DFT results

- Dy2O3 (P-3m1), Zr on Dy's site, in the growth that favours it most: r2SCAN with HSE06 band edges formation energy at the VBM for charge state +1 -3.54 eV, formation energy at the VBM for charge state -1 6.68 eV